At the r²SCAN level, lithium interstitial near the heterointerface of an amorphous Al₂O₃ film on amorphous InGa₃Zn₂O₈ (0.6 Å into the amorphous Al2O3 from interface 2, bonded to 1 Al + 5 O at charge +1) (remark: one site in one model; shallow levels aren't counted) shows a q for E_VBM ≤ E_F ≤ E_CBM in a-InGa₃Zn₂O₈ of 1 e.